1. Ag2Au3Zn (P4/mmm, #123): PET-OMat-S (machine-learned potential) bulk modulus B_0 111 GPa
2. ZrRuCoAl (F-43m, #216): PBEsol bulk modulus B_0 196 GPa
3. HfZrMoN3 (P-6m2): PBEsol bulk modulus B_0 292 GPa
4. Ga2AlAsSe2S (Cm, #8): PBEsol bulk modulus B_0 39 GPa